{"formula": "bilayer of H-MoSeTe (Se-Mo-Te from the bottom) on H-MoSeTe (Te-Mo-Se from the bottom) in AbA CbC stacking", "case": "sites lettered from the bottom, anions in capitals", "xc": "optB86b-vdW", "remark": "not checked against measurements; sensitive to the choice of valence shells", "energy relative to AbA BaB stacking [meV per unit cell]": 8.50, "interlayer distance between facing atomic planes [Å]": 3.106}